baddeleyite-type HfO2, Hg_Hf center, net spin moment: 1 μB for charge -1, 0 μB for charge -2 by DFT-r2SCAN (remark: the host also self-traps holes; from an extrapolated curve; such barriers missed their lab check, and real ones can be far lower) → classical activation energy for hole capture at charge -2, from the CC diagram 0.04 eV